Calculated properties

Compound	System	Method	Remark	Lower limit of log10 of the uptake rate on Cu(111) over that on dried SiO2 (150 °C)	Lower limit of log10 of the uptake rate on Cu(111) over that on dried SiO2 (250 °C)	Lower limit of log10 of the uptake rate on Cu(111) over that on dried SiO2 (350 °C)	Upper limit of log10 of the uptake rate on Cu(111) over that on dried SiO2 (150 °C)	Upper limit of log10 of the uptake rate on Cu(111) over that on dried SiO2 (250 °C)	Upper limit of log10 of the uptake rate on Cu(111) over that on dried SiO2 (350 °C)
bare Cu(111) versus dried amorphous SiO2, with strained, exposed Si and 1.4 free OH per nm²	initial uptake of methoxo(methyl)bis(methylcyclopentadienyl)hafnium with no inhibitor, precursor partial pressure 10 Pa	transition-state theory on optB88-vdW//r2SCAN+rVV10 (no better than guessing on published processes)	r2SCAN+rVV10 missed its lab check on sticking probabilities; first steps on ideal surfaces, not a film's selectivity; one patch of a glass that a learned potential made; the limits are for a further step that takes 1 s or no time; the slab has a lower form; this approach missed its lab check on selectivity; uptake on Cu(111) may be too high; uptake on dried SiO2 may be too high	-10.3	-9.7	-9.1	-2.1	-3.1	-3.6